Computed values

orthorhombic (Pca2_1) Hf0.5Zr0.5O2(001) ferroelectric capacitor with Mo(110) electrodes at zero bias, 8 cation planes thick, ordered alloy, bcc Mo strained to fit the film, abrupt single-domain model, polarization counted from cubic fluorite, with 1/2 O removed and 1/2 F added for each outermost cation at its top interface, polarized away from the top interface, planes counted from the interface that the polarization points away from
functional: r2SCAN+rVV10
remark: not checked against measurements
average Bader charge of the cations in cation plane 7: 2.66 e
average Bader charge of the cations in cation plane 8: 2.26 e

Mo(110) + 14.3 Cl/nm² (adsorbed on the bare surface), reaction Cl(g) → Cl(surface), 0.84 nm² cell
functional: RPBE//r2SCAN+rVV10
remark: r2SCAN+rVV10 missed its lab check; a rebuilt layer, which a real surface needn't reach
integral reaction energy at this coverage, averaged from zero coverage: -2.90 eV

MoSi2 (space group I4/mmm), free-standing 0.78 nm thick (001) film, 6 atomic layers, both faces Si-terminated and cut 1.29 Å above the next Mo layer, with 9.7 F atoms/nm² adsorbed in an ordered layer on the top face, 300 K, current along [010]
functional: RPBE on rescaled r2SCAN geometries
remark: not checked against measurements
Sharvin conductance per width GSh/W at a Fermi-level offset of -0.2 eV: 5.19 G₀/nm
Sharvin conductance per width GSh/W at a Fermi-level offset of -0.1 eV: 5.18 G₀/nm
Sharvin conductance per width GSh/W at a Fermi-level offset of +0.1 eV: 7.85 G₀/nm
Sharvin conductance per width GSh/W at a Fermi-level offset of +0.2 eV: 5.81 G₀/nm

gas-phase formation of Zr(NH2NH)Cl3 and HCl from ZrCl4 and N2H4 by protonolysis
functional: CCSD(T)//ωB97X-D3(BJ)
remark: the same calculation in ωB97M-V missed its lab check on transition metals' reaction enthalpies
enthalpy of reaction at 298 K: 11.2 kJ/mol

OH-covered monoclinic HfO2(-111) (2.3 terminal OH nm⁻², 2.3 bridging OH nm⁻²), band of the torsion of OH bonded to Hf (one mode per cell) at the reacting site before the step O-H* + HfBr4 → O-HfBr3* + HBr, 1.3 nm² cell
functional: r2SCAN+rVV10
weight of the assigned motion in the band: 71 %

pair of neutral Li and As atoms in vacuum, lowest electronic state found, relative to the separate atoms
functional: scalar-relativistic Hartree-Fock
remark: not checked against measurements
interatomic potential at 0.8 Å: 52.10 eV
interatomic potential at 0.9 Å: 34.09 eV
interatomic potential at 1 Å: 23.36 eV
interatomic potential at 1.1 Å: 16.64 eV
interatomic potential at 1.2 Å: 12.21 eV
interatomic potential at 1.3 Å: 9.157 eV

gas-phase ion-pair formation e⁻ + ZrCl3(OPh) → ZrCl2(OPh)⁺ + Cl⁻ + e⁻
functional: B2GP-PLYP-D3(BJ)//ωB97X-D3(BJ)
remark: not checked against measurements
thermodynamic energy threshold E_thr at 0 K: 8.60 eV

B-Ta2O5 (space group C2/c), interstitial As, with the pure elements as reservoirs
functional: r2SCAN with HSE06 band edges
remark: a lower state may be missing; an unsure finite-size correction; not checked against measurements
defect formation enthalpy with the Fermi energy at midgap: 0.64 eV
lowest-formation-energy charge state at midgap: 5 e

O at the asymmetric 35.4° grain boundary (1 -4 1)/(-11 -4 5) (Σ27) in L12 Al3Sc, lowest arrangement found, 1.88 solute atoms per nm²
functional: r²SCAN
remark: not checked against measurements
⟨E_seg⟩ per solute atom (from its most stable bulk Al3Sc site, negative if bound): -1.45 eV

the Σ3 (55-7)/(-1-13)[1-10] asymmetric tilt grain boundary in fcc Au
functional: r²SCAN
remark: a lower structure may exist; may depend on the cell's size
minimum Au–Au separation: 2.80 Å

6-atom Ir cluster on α-cristobalite SiO2(101) at 4.9 F nm⁻², lowest form found, unreacted with the surface
functional: HSE06+D3(BJ)//r2SCAN+rVV10
remark: the same calculation in r2SCAN+rVV10 missed its lab check; an atom lies within the surface; includes the cost of raising sunken adatoms to the surface; rests on an intact structure that is metastable against reacting with the surface
binding energy per atom relative to isolated adatoms (positive = bound): 2.99 eV

amorphous In-Ga-Zn-O (In:Ga:Zn = 1:3:2), Ga atom (bonded to 5 O; to 4 O without the defect; 3.58 Å from the defect) at an O vacancy (charge +2; the missing O was bonded to 2 In, 1 Ga and 1 Zn; nearest metals Ga at 2.1 Å, In at 2.3 Å, Zn at 2.5 Å, In at 2.7 Å and Ga at 3.6 Å)
functional: r²SCAN
remark: such values missed their lab check; a learned potential made the glass; includes a lasting rearrangement of the glass
nuclear quadrupole coupling constant C_Q of ⁷¹Ga: -18.7 MHz
electric field gradient asymmetry parameter: 0.45

gaseous Ga(tBu)2, name: bis(tert-butyl)gallium
functional: binary-encounter-Bethe (BEB) theory on Hartree-Fock orbitals with an ωB97M-V threshold
remark: not checked against measurements
total electron impact ionisation cross-section at 8 eV: 0.357 Å²
total electron impact ionisation cross-section at 10 eV: 0.968 Å²
total electron impact ionisation cross-section at 12 eV: 1.65 Å²
total electron impact ionisation cross-section at 15 eV: 3.67 Å²
total electron impact ionisation cross-section at 20 eV: 9.02 Å²
total electron impact ionisation cross-section at 30 eV: 17.0 Å²

amorphous InGaZnO4, O atom (neighbours Ga at 1.89 Å (which has 4 O), Zn at 1.93 Å (4 O), In at 2.02 Å (4 O); 3.0 Å from the defect) at an O vacancy holding one H (charge 0; as H on metal; the missing O was bonded to 2 In, 1 Ga and 1 Zn; nearest metals In at 1.9 Å, In at 2.1 Å, Zn at 2.2 Å, Ga at 3.3 Å and Ga at 3.4 Å)
functional: HSE06 on r2SCAN geometries
remark: a learned potential made the glass; it may ionize in a larger cell; this form is never the stable one in HSE06
s contribution to the local spin moment in the PAW sphere: 0.005 electrons
np↑ − np↓ within the atomic PAW sphere: 0.051 electrons

monoclinic P21/c ZrO2 with 6.25% cation-site Mn doping and 3.12% of O sites vacant for charge compensation, stress-free, one quasi-random Zr30Mn2O62 cell
functional: r2SCAN+rVV10
Born effective charge Z* of Mn (average): 2.44 e
Born effective charge Z* of Zr (average): 5.26 e
Born effective charge Z* of O (average): -2.62 e

polar dissociation of an isolated CFBr3 molecule to CBr3⁺ and F⁻ by electron impact
functional: PBE0-D3(BJ)//ωB97X-D3(BJ)
remark: not checked against measurements
thermodynamic energy threshold E_thr at 0 K: 8.88 eV

wurtzite ZnO (space group #186), (N(O) + V(Zn)) complex, charge -2, spin 1/2, about Cs symmetry, nucleus: O with 4 Zn at 1.95 to 2.03 Å, 3.12 Å from the atom with the most spin, mean of 2 alike
functional: PBEsol on HSE06 geometries
¹⁷O A_iso: -2.26 MHz
b(¹⁷O) in A∥ = a + 2b: -1.80 MHz
CQ(¹⁷O): 0.63 MHz
spin density integrated over the atom's Voronoi cell: 0.008 electrons

monoclinic P21/c ZrO2 with 6.25% cation-site Ga doping and 1.56% of O sites vacant for charge compensation, clamped to the polar phase's (001) plane at -1% biaxial strain, in its own lowest orientation, one quasi-random Zr30Ga2O63 cell
functional: r²SCAN
remark: not checked against measurements
pseudocubic short-axis length: 5.011 Å
pseudocubic lattice parameter bpc, with apc ≤ bpc ≤ cpc: 5.228 Å
largest pseudocubic lattice parameter: 5.352 Å

ZnS (space group #216), vacancy-type Frank partial dislocation, Burgers vector 1/3⟨111⟩, line along ⟨110⟩, fault plane (111), lowest core structure found, dipole array with cores 19 Å apart
functional: dielectric-dependent r2SCAN hybrid on r2SCAN geometries
remark: not checked against measurements
total energy per unit length of dislocation line, E_core + Eel + ESF, S/Zn core average: 1.077 eV/Å

HfZrO4 (space group #7), Co(i) defect, an ordered alloy, in the lowest form on its migration path
functional: r²SCAN
remark: a rival form or path lies close; not checked against measurements
relaxation volume in charge state 0: 8.8 Å³

substitutional silicon (Si_Ga) near the interface in an amorphous SiO2-on-InGaZnO4 stack, both layers amorphous, 2.5 Å into the amorphous InGaZnO4 from interface 1
functional: r²SCAN
remark: one site in one model; shallow levels aren't counted
charge state stable throughout the band gap of amorphous InGaZnO4: 1 e

aqueous Si–O scission in a Si(OH)3-OSiH3 cluster used to model SiO2 (H2O as the attacking species, H2PO4⁻ as the assisting anion), 3 further explicit waters, etchant at 1 mol/L, associative path
functional: PBE0-D3(BJ)/SMD//B3LYP-D4
remark: this method missed its lab check; the change with temperature is unreliable
log10(k_Eyring/s⁻¹) per bond at 80 °C with 1 mol/L etchant: 3.3
log10(k_Eyring/s⁻¹) per bond at 160 °C with 1 mol/L etchant: 3.4

Ti substituting for Co at the coincidence interface of Si-terminated CoSi2(111) with β-Si3N4(0001), one solute atom per 0.49 nm², matched at 4:1 surface cells, rotated by 0°, Si3N4 strained by -1.2% and -1.2%
functional: r²SCAN
remark: not checked against measurements; an idealized interface, with no sites tried inside the Si3N4; the fracture surfaces are metastable
E_seg^FS, substitutional solute from bulk CoSi2 to the CoSi2 fracture surface (negative = bound): -0.44 eV

surface decomposition of SiICH2CHCH2* to SiCH2CHCH2* + I* on the Si termination of CoSi2(111)
functional: r2SCAN+rVV10//rev-vdW-DF2
remark: not checked against measurements
reaction energy E_rxn, non-interacting separate adsorbates: -0.33 eV

N_O in amorphous Ga-Zn oxide (Ga:Zn = 1:2), at an O site originally bonded to Ga at 1.89 Å, Zn at 1.96 Å, Zn at 2.01 Å, Zn at 2.02 Å, Fermi level at the conduction band minimum, against ½N2 and ½O2
functional: r²SCAN
remark: a learned potential made the glass; not checked against measurements, and a related check on crystals missed; one site in one model
E^f (q = +1): 5.25 eV
E^f (q = -1): 4.06 eV

β-Si3N4(0001) with surface densities of 6.0 nm⁻² for NH2 and 6.0 nm⁻² for NH, band of the bend of NH bonded to two Si (2 modes per cell) at the reacting site before the step N-H* + Si(nPr)Cl3 → N-Si(nPr)Cl2* + HCl, 1.5 nm² cell
functional: r2SCAN+rVV10
remark: such values missed their lab check in r2SCAN+rVV10
harmonic frequency ω of the band's lowest-frequency mode: 1207 1/cm
position of the band's highest-lying mode in the harmonic approximation: 1221 1/cm
ω_harm for an E-field along the surface normal: 1221 1/cm
harmonic vibrational frequency (E ∥ surface): 1210 1/cm

Lu3BC3 (space group #63), r2SCAN structure, axes a < b < c
functional: r2SCAN + Boltzmann transport with a constant mean free path
remark: this method missed its lab check; the bands' parts of the mean Hall coefficient nearly cancel, so unequal scattering could change even its sign
ordinary RH at 295 K (H ∥ a, low-field limit, negative if electron-like): -22.5 ×10⁻¹⁰ m³/C
ordinary RH (B ∥ b, B → 0, 295 K): -19.8 ×10⁻¹⁰ m³/C
ordinary Hall coefficient R0 in the low-field limit (T = 295 K, H ∥ c, negative for electrons): 29.0 ×10⁻¹⁰ m³/C
ordinary ⟨RH⟩ (295 K, B → 0, orientation average): -4.45 ×10⁻¹⁰ m³/C

BaPb (space group #63), r2SCAN structure, axes c < a < b
functional: PBEsol
ρλ along the a axis at constant λ: 45.1 ×10⁻¹⁶ Ω m²
resistivity–mean free path product for transport along b, constant-λ approximation: 129 ×10⁻¹⁶ Ω m²
c-axis ρ₀λ figure of merit in the constant-mean-free-path approximation: 32.8 ×10⁻¹⁶ Ω m²
resistivity times electron mean free path (same λ for all states, from the directional mean of the conductivity): 49.6 ×10⁻¹⁶ Ω m²

amorphous Ga2O3, H atom (of a hydroxyl; nearest O at 0.981 and 1.54 Å; its O has Ga at 1.93 Å (which has 5 O), Ga at 1.96 Å (5 O)) at interstitial H (charge -1; as a hydroxyl; nearest metals Ga at 2.4 Å, Ga at 2.5 Å, Ga at 2.5 Å, Ga at 2.6 Å and Ga at 2.7 Å)
functional: HSE06 on r2SCAN geometries
remark: such values missed their lab check, which had only other elements; a learned potential made the glass; metals trap two of the electrons, and in HSE06 such forms are almost never as stable as charge +1; includes a lasting rearrangement of the glass
electric quadrupole coupling constant C_Q of the ²H nucleus: 0.225 MHz
electric field gradient asymmetry parameter: 0.04

the gas-phase dissociative ionization e⁻ + MeCpH → C6H7⁺ (SMILES [CH2]C1=CC=CC1) + H + 2 e⁻, parent molecule: 1-methylcyclopentadiene
functional: B2GP-PLYP-D3(BJ)//ωB97X-D3(BJ)
remark: this method's mean absolute error is over its lab check's limit
thermodynamic energy threshold E_thr at 0 K: 10.24 eV

a 6-atom Cu cluster on Si(100)-(2×1), with one NH2 and one H on each dimer, and every NH2 on the same side of the row, lowest form found, unreacted with the surface
functional: r2SCAN+rVV10
remark: this method missed its lab check; an atom lies within the surface; a larger cell may hold a lower, longer shape; rests on an intact structure that is metastable against reacting with the surface
E/atom above the bulk metal: 1.12 eV
energy released per atom on forming the adsorbed cluster from free gas-phase atoms (positive if exothermic): 3.01 eV
energy required to break up into separate 4- and 2-atom clusters on the surface: 1.10 eV
energy required to break up into separate 3- and 3-atom clusters on the surface: 0.77 eV

gas-phase dissociation InMe(OH2)⁻ (in loosely held pieces) → In(OH2) + CH3⁻
functional: ωB97M-V//ωB97X-D3(BJ)
remark: not checked against measurements
reaction energy for dissociation at 0 K: 2.48 eV